First-principles data

vdW-DF-cx gives BiInSe3 [R3m] a magnetization M of 0.0 Bohr magnetons per atom.

r2SCAN predicts that Ni15Zn4Al [P4/mmm] has a magnetization M of 0.3 Bohr magnetons per atom.

r2SCAN+rVV10 gives SiC6As2H18Cl4 [P2_1/c] a magnetization M of 0.0 Bohr magnetons per atom.

r2SCAN predicts that SrGaP [Pnma] has a magnetization M of 0.0 Bohr magnetons per atom.

r2SCAN gives InO(OH) [Pmn21] a magnetization M of 0.0 Bohr magnetons per atom.

r2SCAN+rVV10 gives cobalt gold telluride (Co2AuTe4) [Fd-3m] a magnetization M of 0.0 Bohr magnetons per atom.

revTPSS gives scandium zirconium nitride (Sc3ZrN3) [I-43m] a magnetization M of 0.0 Bohr magnetons per atom.

r2SCAN+D4 gives niobium selenide (NbSe5) [Cmcm] a magnetization M of 0.0 Bohr magnetons per atom.

r2SCAN predicts that LaHgGa intermetallic [P-6m2] has a magnetization M of 0.0 Bohr magnetons per atom.

r2SCAN gives lanthanum rhodium palladium germanide (LaRhPdGe2) [I-4m2] (remark: the magnetic order is undecided) a magnetization M of 0.1 Bohr magnetons per atom.

r2SCAN0 predicts that magnesium zinc oxide (Mg31ZnO32) [Pm-3m] has a magnetization M of 0.0 Bohr magnetons per atom.

r2SCANh predicts that rubidium barium tantalum oxide (RbBa7Ta16O48) [P-31m] has a magnetization M of 0.0 Bohr magnetons per atom.

HSE06+D3 predicts that TmAlS3 [Ama2] (remark: 4f moments left out) has a magnetization M of 0.0 Bohr magnetons per atom.

r2SCAN predicts that calcium silver silicide (CaAg6Si2) [P4/mmm] has a magnetization M of 0.0 Bohr magnetons per atom.

r2SCAN gives cerium zirconium oxide (Ce2ZrO6) [P-3m1] a magnetization M of 0.0 Bohr magnetons per atom.

r2SCAN gives Y2Ge [Pnma] a magnetization M of 0.6 Bohr magnetons per atom.

HSEsol gives mercury cadmium telluride (HgCdTe2) [P-4m2] a magnetization M of 0.0 Bohr magnetons per atom.

r2SCAN predicts that magnesium zinc telluride (Mg3ZnTe4) [I-42m] has a magnetization M of 0.0 Bohr magnetons per atom.

r2SCAN gives Ru16AlSi15 [Fm-3m] a magnetization M of 0.0 Bohr magnetons per atom.

r2SCAN+U predicts that strontium magnesium nickel oxide (Sr23MgNi24O72) [Cm] has a magnetization M of 0.0 Bohr magnetons per atom.

r2SCAN gives magnesium beryllium sulfide (Mg3BeS4) [I-42m] a magnetization M of 0.0 Bohr magnetons per atom.

r2SCAN gives B2 YZn [Pm-3m] a magnetization M of 0.0 Bohr magnetons per atom.

r2SCAN predicts that strontium calcium magnesium oxide (Sr8Ca18MgO27) [R-3m] has a magnetization M of 0.0 Bohr magnetons per atom.

r2SCAN+rVV10 predicts that Cd2S4Si [I-42m] has a magnetization M of 0.0 Bohr magnetons per atom.

r2SCAN predicts that cesium bismuth oxide (CsBiO2) [C2/c] has a magnetization M of 0.0 Bohr magnetons per atom.

r2SCAN predicts that barium yttrium copper sulfide (BaYCuS3) [Cmcm] has a magnetization M of 0.0 Bohr magnetons per atom.

r2SCAN+rVV10 predicts that SrNi2P2 [I4/mmm] has a magnetization M of 0.0 Bohr magnetons per atom.

r2SCAN gives Y4CoCu3 intermetallic [Pmm2] (remark: the magnetic order is undecided) a magnetization M of 0.1 Bohr magnetons per atom.

r2SCAN+rVV10 predicts that Mg2RhCu3 intermetallic [R-3m] has a magnetization M of 0.0 Bohr magnetons per atom.

r2SCAN predicts that molybdenum arsenide (MoAs4) [C2/c] has a magnetization M of 0.0 Bohr magnetons per atom.

r2SCAN predicts that scandium indium telluride (ScInTe2) [R-3m] has a magnetization M of 0.0 Bohr magnetons per atom.

r2SCAN predicts that Mg18Hg17BeS36 [C2] has a magnetization M of 0.0 Bohr magnetons per atom.